formula  space group  system  theory  remark  result  expt.
ZrCoSi  Pnma  -  r2SCAN  -  volume 14.8 Å³/atom  -
Mg₁₅Hf₄₈FeN₁₆  Fmm2  -  PBEsol  -  density 11.08 g/cm³; energy above competing phases 100 meV/atom; states at Fermi level 0.55 per eV per atom  -
Sc₃Ni₂  P4/mbm  -  r2SCAN  -  volume 17.8 Å³/atom  -
ScSe₂  C2/m  point defect Liᵢ  the study of a defect (r²SCAN, against HSE06's band edges)  -  defect's formation energy in mid-gap, under the growth that favours it 0.36 eV; interstitial's formation energy in mid-gap, from its element -2.03 eV  -
zinc pyrovanadate  P1̄  no spin  r2SCAN  -  density 4.06 g/cm³; cohesive energy 5.16 eV/atom  -
Cu₂HgIn₂S₅  Cm  -  HSE06+D3  -  volume 21.4 Å³/atom  -
strontium orthoborate(011) surface  Pnnm  -  r2SCAN  -  surface energy 0.68 J/m2  -
Ba₇SrCa₈La₈Bi₈O₄₈  F222  -  r²SCANh  -  net moment 0.00 μB/atom  -
FeCo₅  Cmmm  -  r2SCAN  -  net moment 2.07 μB/atom  -
wolframite-type MgWO4  P2/c  -  r2SCAN  -  net moment 0.00 μB/atom  -
MnFe₁₄Si  Cmmm  point defect Heᵢ  r2SCAN  -  binding energy of one added He atom -4.19 eV; volume that one added He atom takes up 8.4 Å³; change of the cell's net moment with one He atom added 1.11 μB  -
magnesium telluride  F4̄3m  point defect Tl(Mg)  r²SCAN+rVV10, against HSE06's band edges  -  defect's donor level, below the conduction-band bottom 1.74 eV; defect's acceptor level, above the valence-band top 2.05 eV; defect's deepest level, from the nearer band edge 1.60 eV  -
Sr₈Fe₃N₈(010) surface  C2/m  -  r2SCAN  -  work function 2.52 eV  -
La9Al5S21  R3  -  HSE06  -  energy of formation -2.05 eV/atom  -
moganite (SiO2)  C2/c  (001) surface  r²SCAN+rVV10  -  surface energy 1.83 J/m2  SiO2 (amorphous): mean surface energy = 0.26 J/m² (siloxane (Si-O-Si) surface)
VZn₂(107) surface  I4/mmm  -  r2SCAN  -  surface energy 1.69 J/m2  -
CdBe₂Te₃  Cc  -  r²SCAN+rVV10  -  net moment 0.00 μB/atom  -
K2TeO3  P-3  (0001) surface  HSE06, as a correction to r²SCAN  -  ionisation energy by HSE06 4.72 eV; electron affinity by HSE06 -0.04 eV  -
Zr₃Ge  P4₂/n  -  LDA  -  shear modulus 56 GPa; Young's modulus 147 GPa  -
HfTi₇Si₈O₂₈  C2  -  r²SCAN+U  the magnetic order is undecided  largest atomic moment 1.37 μB; magnetisation 0.05 T; lead of parallel spins over the best other order -5 meV per magnetic atom  -
SrV₆O₁₁(010) surface  Ama2  -  r²SCAN+U  -  adsorption energy of H on an anion -0.56 eV  -
cotunnite HfO2  Pnma  W on Hf's site  the study of a defect in HSE06 (with r²SCAN's lattice and size correction)  -  defect's donor level by HSE06, below the conduction-band bottom 1.95 eV; defect's acceptor level by HSE06, above the valence-band top 4.42 eV; defect's deepest level by HSE06, from the nearer band edge 2.34 eV  -
VMnGa₅(130) surface  Cmmm  -  r2SCAN  -  surface energy 1.29 J/m2  -
ZnRuO4  Cmmm  (010) surface  r2SCAN  -  surface energy 0.68 J/m2  -
NaCdBi  Pnma  (011) surface  r²SCAN+rVV10  -  surface energy 0.48 J/m2  -
AgMg2GaS4  I-42m  -  r²SCAN+U, scaled to measurement  -  energy of Mn²⁺'s emission from r2SCAN+U 2.07 eV  -
BeCdSi₂As₄  I4̄  point defect Ge(As)  the study of a defect (r²SCAN, against HSE06's band edges)  -  defect's formation energy in mid-gap, under the growth that favours it 0.71 eV  -
spinel cadmium indium selenide  -  -  r²SCAN+rVV10  -  density 5.92 g/cm³; energy above competing phases -21 meV/atom; cohesive energy 3.20 eV/atom  CdIn2Se4 (P-42m): density = 5.54 g/cm³ (direct experimental density, not x-ray)
Cd₂TeS  I4̄2d  temperature: 300  Boltzmann equation in r²SCAN+rVV10  -  mean lattice thermal conductivity at 300 K by the Boltzmann equation in r2SCAN 3.78 W/(m K); lattice thermal conductivity in its worst direction at 300 K by the Boltzmann equation in r2SCAN 3.77 W/(m K); ratio of the best direction's lattice thermal conductivity to the worst's at 300 K by the Boltzmann equation in r2SCAN 1.01; mean width of the phonons, as a share of their frequency, at 300 K by the Boltzmann equation in r2SCAN 1.90 %; share of the lattice thermal conductivity that is tunnelling between modes at 300 K by the Boltzmann equation in r2SCAN 2.49 %  -
wurtzite-stannite CZGS  Pmn2₁  -  HSE06+D3  -  theoretical band gap 1.99 eV  band gap = 2.25 eV (wurtz-stannite, direct)
Li₄Sc₂O₅  Cmmm  -  the study of doping limits (r²SCAN, against HSE06's band edges)  -  n-type doping limit below the conduction-band bottom 0.68 eV; p-type doping limit above the valence-band top 0.82 eV; lower doping limit 0.68 eV  -
zirconium nickel stannide  P6₃mc  -  r2SCAN  with most of the surface rearranged  elongation of the equilibrium shape 1; flatness of the equilibrium shape 1.118; share of the equilibrium shape on its main form of face 42 %; mean surface energy of the equilibrium shape 1.83 J/m²; formation energy of a 5 nm particle -0.379 eV per atom; sphericity of the equilibrium shape 0.96  -